With DFT (r2SCAN), we obtain for SmRu$_{2}$CP [Cmcm] an electron occupation of the 5d subshell per samarium atom of 2.2, an electron occupation of the 4d subshell per ruthenium atom of 7.2, a mean energy of the filled ruthenium 4d states measured from the Fermi level of -3.24 eV, an electron occupation of the 2p subshell per carbon atom of 3.0, a mean energy of the filled carbon 2p states measured from the Fermi level of -4.54 eV and an electron occupation of the 3p subshell per phosphorus atom of 3.5. Calculations on Fr$_{2}$NaRh$_{3}$F$_{12}$ [R$\bar{3}$m] with DFT (r2SCAN) yield an electron occupation of the 4d subshell per rhodium atom of 7.0, a Rh 4d-band center vs. VBM (occupied states) of -2.09 eV, an electron occupation of the 2p subshell per fluorine atom of 5.6 and a F 2p-band center vs. VBM (occupied states) of -4.36 eV.